DFT results

hafnium tungsten iridium oxide Hf$_{2}$WIrO$_{8}$ in Cmmm; r²SCAN; lattice constant a 6.641 angstrom; b 6.667 angstrom; unit-cell parameter c 6.432 angstrom
beryllium cadmium selenide BeCdSe$_{2}$ in I-42d, neutral beryllium vacancy defect, supercell size: 32 atoms; GGA-PBEsol (remark: doubtful); M$_{tot}$ per cell 0.000 Bohr magnetons
dihafnium sulfide (Hf$_{2}$S) in P6$_{3}$/mmc, rhenium substituting for hafnium, on 1 of 16 sublattice sites; optB88-vdW; average DOS within approximately ±0.4 eV of the Fermi level 0.372 states/eV per atom
intermetallic Mg$_{4}$Pd$_{5}$Au$_{4}$ in C2/m; PET-OMAD-S (machine-learned potential); ΔE$_{f}$ -0.52 eV per atom
zirconium ruthenium silicide Zr$_{2}$Ru$_{12}$Si$_{7}$ in P-6, neutral ruthenium vacancy defect (5-fold site), 42-atom supercell, referenced to the pure elements; HSE (remark: doubtful: it includes the strain energy of another functional's geometry); defect formation enthalpy ΔH$_{f}$ 1.73 eV
Ga2Al2N3P in R3m; PET-OMat-S (machine-learned potential); volume per atom 13.1 Å^3/atom
barium gallium oxide BaGa$_{4}$O$_{7}$ in Pmn2$_{1}$, lead substituting for gallium (site 2 of 2), on 1 of 16 sublattice sites; r2SCAN+rVV10; M$_{tot}$ per cell 1 Bohr magnetons; largest atomic spin magnetic moment 0.303 Bohr magnetons
intermetallic SrPtZn in Pnma; HSE03+SOC; average DOS within approximately ±0.4 eV of the Fermi level 0.307 states/eV per atom
barium aluminum germanide Ba$_{7}$Al$_{4}$Ge$_{9}$ in Fmm2, neutral germanium vacancy defect (site 2 of 5), supercell size: 40 atoms; HISS; average DOS within approximately ±0.4 eV of the Fermi level 0.296 states/eV per atom
CuAl2-type dichromium boride, tellurium substituting for boron, on 1 of 8 sublattice sites; SevenNet-0 (machine-learned potential); substitutional energy 5.05 eV
Ir7Rh2 in P-31m, (11-20) surface, 9.4 Å film; r2SCAN+D3(BJ)+SOC; average DOS within approximately ±0.2 eV of the Fermi level 1.117 states/eV per atom
Ca4Al2N, (110) film, about 8 Å thick (on the ordered crystal's own axes); HSE; theoretical band gap E$_{g}$ 0.00 eV
NbZr$_{4}$CN$_{4}$ in Cm, neutral interstitial nitrogen, 30-atom supercell, referenced to the pure elements; BEEF-vdW (remark: doubtful: it includes the strain energy of another functional's geometry); defect formation enthalpy ΔH$_{f}$ 2.73 eV
Ga$_{4}$S$_{3}$Te$_{3}$ in Cm; LDA; average DOS within approximately ±0.2 eV of the Fermi level 0.194 states/eV per atom
intermetallic YHfCu$_{4}$ in P4/mmm, (110) surface, 9.4 Å slab; SG4; average DOS within approximately ±0.2 eV of the Fermi level 0.632 states/eV per atom
HfTiCN in P4mm; PBEsol+DMFT; largest persistent d-electron local moment in the paramagnet 0.114 Bohr magnetons; largest instantaneous d-shell magnetic moment 1.500 Bohr magnetons